DFT results

When K2Zn(SO3)2 in R-3m is calculated with r2SCAN meta-GGA, the E_form is -1.57 eV/atom.

When L12 Pt3Ga is calculated with r2SCAN meta-GGA, the net magnetization is 0.00 Bohr magnetons per atom.

We ran HSE06 hybrid DFT on stannite CuZn2GaSe4 and found that its computed direct band gap is 1.86 eV.

We ran DFT (PBE) on the (110) surface of L12 Pt3Zn in Pm-3m and found that its E_surf is 1.67 J/m².

When CsNdTi2O6 in P4/mmm is calculated with r2SCAN meta-GGA, the volume per atom is 16.0 Å³ per atom.

When MgIn2Se4 in R3m is calculated with HSE06+D3, the computed direct band gap is 1.11 eV, the crystal density is 5.20 g cm⁻³ and the decomposition energy ΔEd (compound minus competing phases) is 88 meV/atom.

When the (110) surface of Y2NiRh in Fm-3m (no spin) is calculated with r2SCAN meta-GGA, the E_surf is 1.24 J/m².

We ran PBE activation and segregation energies in a Korhonen-type stress, solute and void model on 0.07% In-doped Cu with 120 nm grains and Σ5(310) GBs and found that its log10 hours to failure is 2.71.